Computed values

r²SCAN+rVV10 predicts that ordered Mg₀.₇₅Cd₀.₂₅Sb₂ (C222, no. 21) (temperature: 300) has a maximum directional lattice thermal conductivity at 300 K from the Boltzmann transport equation with r2SCAN of 2.61 W/m·K, a lattice contribution to the thermal conductivity at 300 K (directional average, single isotope per element, r2SCAN + BTE) of 2.13 W/m·K, a r2SCAN BTE 4ph share of heat-carrying phonon scattering at T = 300 K of 11.9 %, a κ-weighted median phonon MFP (r2SCAN, BTE, 300 K) of 58.6 nm, a lattice thermal conductivity along the a axis at 300 K from the Boltzmann transport equation with r2SCAN of 2.14 W/m·K and a BTE-calculated b-direction phonon thermal conductivity κph at 300 K in r2SCAN of 1.59 W/m·K.
r²SCAN+rVV10 predicts that Hg2CdZnTe4 (I-42m) (temperature: 300) has a maximum directional lattice thermal conductivity at 300 K from the Boltzmann transport equation with r2SCAN of 0.98 W/m·K, a lattice contribution to the thermal conductivity at 300 K (directional average, single isotope per element, r2SCAN + BTE) of 0.89 W/m·K, a r2SCAN BTE 4ph share of heat-carrying phonon scattering at T = 300 K of 37.4 %, a κ-weighted median phonon MFP (r2SCAN, BTE, 300 K) of 10.6 nm, a lattice thermal conductivity along the a axis at 300 K from the Boltzmann transport equation with r2SCAN of 0.98 W/m·K and a BTE-calculated b-direction phonon thermal conductivity κph at 300 K in r2SCAN of 0.98 W/m·K.